Computed values

Formula  Symmetry  Case  Method  Remark  Result
B1 TaC  -  substitutional vanadium on the tantalum site  RPBE  not checked against measurements  triply degenerate eigenvalue of the elastic dipole tensor (> 0 for dilatation of the crystal) -6.4 eV
cubic diamond (C)  -  niobium at a substitutional site, most stable configuration of each charge state  r²SCAN  -  triply degenerate eigenvalue of the elastic dipole tensor (q = -1, E_F = E_v, > 0 for dilatation of the crystal) 44.5 eV
Ta  Im-3m, #229  titanium at a substitutional site  r²SCAN  the same calculation in PBEsol missed its lab check  triply degenerate eigenvalue of the elastic dipole tensor (> 0 for dilatation of the crystal) -1.3 eV
B2 AlNi  Pm-3m, #221  substitutional germanium on the nickel site  RPBE  not checked against measurements  triply degenerate eigenvalue of the elastic dipole tensor (> 0 for dilatation of the crystal) 7.7 eV